DFT results

With r2SCAN, we obtain for TaNbTiCN2 [Pm] (1 + 1 superlattice) a mean nearest-neighbour (NN) distance of tantalum for a coordination number of 3 of 2.144 Å and a mean nearest-neighbour (NN) distance of niobium for a coordination number of 3 of 2.075 Å.